Simulation summary

Within OFR2, Fe substituting for Co in BaCo2P4 [I4/mmm] (1 in 8) is found to have an average DOS within approximately ±0.4 eV of the Fermi level of 0.612 states/eV per atom.

Within HSE06, TiTaSnTe6 [P1] is found to have an average DOS within approximately ±0.4 eV of the Fermi level of 0.341 states/eV per atom.

Within r2SCAN+SOC, Mg3Pd [#185] is found to have an average DOS within approximately ±0.4 eV of the Fermi level of 0.408 states/eV per atom.

Within vdW-DF-C09, La2Ir4ZnGe3 [P-4m2] is found to have an average DOS within approximately ±0.4 eV of the Fermi level of 0.546 states/eV per atom.

Neutral ruthenium on the tungsten site in WRu5Si4 [#123] (40-atom cell) was studied in r2SCAN+D3(BJ), where its average DOS within approximately ±0.4 eV of the Fermi level equals 0.250 states/eV per atom.

Within optB88-vdW, a gold-on-platinum substitution in Ca3Pt6PdB2 [#12] (1 in 18) is found to have an average DOS within approximately ±0.4 eV of the Fermi level of 0.257 states/eV per atom.

Within MS-PBEl, an oxygen-on-fluorine substitution in perovskite KFeF3 (16.7% O) is found to have an average DOS within approximately ±0.4 eV of the Fermi level of 0.313 states/eV per atom, a spin polarisation near the Fermi level of -95.34 %, a net spin magnetic moment per cell of 9 Bohr magnetons and a largest atomic spin magnetic moment of 3.956 Bohr magnetons.

Within r2SCAN, NiAg2Cu4 [#107] is found to have an average DOS within approximately ±0.4 eV of the Fermi level of 0.432 states/eV per atom.

Within r2SCAN, Zn substituting for Al in ZrAuAl2 [P4/mmm] (1 in 16) is found to have an average DOS within approximately ±0.4 eV of the Fermi level of 0.381 states/eV per atom.

NbCo4Ni [F-43m] was studied in AM05, where its average DOS within approximately ±0.4 eV of the Fermi level equals 1.482 states/eV per atom, its spin polarisation near the Fermi level equals -57.01 % and its largest atomic spin magnetic moment equals 1.141 Bohr magnetons.

Within BEEF-vdW, Cu3AgBi2O6 [#14] is found to have an average DOS within approximately ±0.4 eV of the Fermi level of 0.430 states/eV per atom.

Within PBEsol, Nb8Zn2C4AsP [#44] is found to have an average DOS within approximately ±0.4 eV of the Fermi level of 0.343 states/eV per atom and an alloy formation enthalpy from the P-6m2 parent compounds Nb4ZnC2P and Nb4ZnC2As of 3.879 meV/atom.

Zr2NiAsP [#194] was studied in HSEsol, where its average DOS within approximately ±0.4 eV of the Fermi level equals 0.191 states/eV per atom.

Within LDA, Ti2HfIr2CoAlGa [I212121] is found to have an average DOS within approximately ±0.4 eV of the Fermi level of 0.774 states/eV per atom.

Neutral silver on the zinc site in MgAg3ZnGa [#11] (36-atom cell) was studied in HISS, where its average DOS within approximately ±0.4 eV of the Fermi level equals 0.215 states/eV per atom.

Neutral boron at an interstitial site in Rh8Pd [#139] (27-atom cell) was studied in r2SCAN+D3(BJ), where its average DOS within approximately ±0.4 eV of the Fermi level equals 1.366 states/eV per atom.